Formula & Space group & System & Method & Remark & E_f [eV] \\
\hline
TiWAl6 & P4/mmm & neutral Ti-on-W antisite, 32-atom cell, from the pure elements & SCAN & doubtful: it includes the strain energy of another functional's geometry & -1.2 \\
InGaS3 & R32, no. 155 & Li(i)× center, 30-atom cell, from the pure elements & PET-MAD-S 1.6 (machine-learned potential) & - & -1.8 \\
CdAl2SnO6 & P-3m1 & neutral Li interstitial, 30-atom cell, from the pure elements & SevenNet-0+D3(BJ) (machine-learned potential) & - & -2.4 \\
Zn2SSe & P3m1, no. 156 & Va(Zn)× center (next to 1 S and 3 Se), 36-atom cell, from the pure elements & DFT (PBEsol) & - & 3.2 \\
InAlPSb & P3m1, no. 156 & P(Al)× center, 36-atom cell, from the pure elements & MACE-MPA-0 (machine-learned potential) & - & 1.6 \\
PdNiSi2 & Pmn21 & neutral Si vacancy (site 2 of 2), 32-atom cell, from the pure elements & DFT (PBE) & - & 1.2 \\
HfZrN2 & P-6m2 & neutral Hf-on-Zr antisite, 36-atom cell, from the pure elements & DFT-LDA & doubtful: it includes the strain energy of another functional's geometry & 0.0 \\
Be3Ti & C2/m & neutral Ti vacancy (16-fold site), 36-atom cell, Be-rich & DFT (PBEsol) & - & 2.1 \\
W3MoS8 & Pmm2, no. 25 & Va(W)× center (site 2 of 3), 24-atom cell, from the pure elements & MACE-MPA-0+D3(BJ) (machine-learned potential) & - & 4.8 \\
TiSn3O8 & C222, no. 21 & Va(O)× center (site 2 of 3), 36-atom cell, from the pure elements & SevenNet-0 (machine-learned potential) & - & 3.7 \\
ferroelectric sodium nitrite & - & Va(N)× center, 32-atom cell, from the pure elements & DFT (PBE) & - & 1.5 \\
SiGe & Pm, no. 6 & O(i)× center, 32-atom cell, Ge-rich & MACE-MPA-0 (machine-learned potential) & - & -2.0 \\
MoSi2-type Hf2Cu & - & Va(Cu)× center, 27-atom cell, Hf-rich & MACE-MPA-0 (machine-learned potential) & - & 0.8 \\
Ga3PAs2 & P3m1, no. 156 & P(Ga)× center (site 3 of 6), 36-atom cell, from the pure elements & DFT-LDA & - & 2.6 \\
NaSnP & P6_3mc, no. 186 & P(i)× center, 24-atom cell, from the pure elements & DFT-LDA & - & 1.4 \\
CuInAl4S8 & R3m, no. 160 & Va(S)× center (next to 4 Al), 28-atom cell, from the pure elements & DFT (PBE) & - & 3.7 \\
GaAl3O6 & Cm, no. 8 & Va(Al)× center (site 1 of 3), 30-atom cell, from the pure elements & DFT (PBEsol) & doubtful: it includes the strain energy of another functional's geometry & 12.1 \\
WMoSi4 & Cmmm, no. 65 & Va(Si)× center (next to 3 Mo, 5 Si and 2 W), 36-atom cell, from the pure elements & MACE-MPA-0 (machine-learned potential) & - & 2.1 \\
HfZrGe2O8 & I-4, no. 82 & Va(Ge)× center (site 1 of 2), 24-atom cell, from the pure elements & DFT (PBEsol) & - & 11.3 \\
GaAlAsSb & R3m & neutral As-on-Ga antisite, under +0.8% of biaxial strain in the (0001) plane (on the ordered crystal's own axes), 28-atom cell, from the pure elements & DFT (PBE) & doubtful & 1.3 \\
NiSi2 & Fm-3m & neutral Ni vacancy, 24-atom cell, Si-rich & DFT (PBEsol) & - & 1.1 \\
GaAlP2 & R3m, no. 160 & Va(P)× center (next to 3 Al and 1 Ga), 28-atom cell, from the pure elements & SevenNet-l3i5 (machine-learned potential) & - & 3.7 \\
HfZr3O8 & Pmm2, no. 25 & Hf(Zr)× center (site 2 of 2), 24-atom cell, from the pure elements & DFT (PBE) & doubtful: it includes the strain energy of another functional's geometry & -0.3 \\
BaSrBiCl & P4/mmm, no. 123 & H(i)× center, 32-atom cell, from the pure elements & r2SCAN meta-GGA & doubtful & 0.0 \\